Q: What does DFT (PBEsol) give for hexagonal Pd6Ge2Si (space group P-62m)?
A: The elastic stiffness constant C33 is 197.7 GPa, the elastic stiffness constant C44 is 92.84 GPa, the VRH Poisson's ratio is 0.367, the polycrystalline longitudinal sound velocity is 5.008 km/s, the polycrystalline shear wave velocity is 2.295 km/s and the Debye temperature (elastic) is 316.4 K.

Task: estimate the HSE06 hybrid DFT result for rhombohedral calcium hafnium oxide (space group R-3).
Answer: theoretical Eg (direct) 6.822 eV and ΔE relative to Imma 0.840 meV atom⁻¹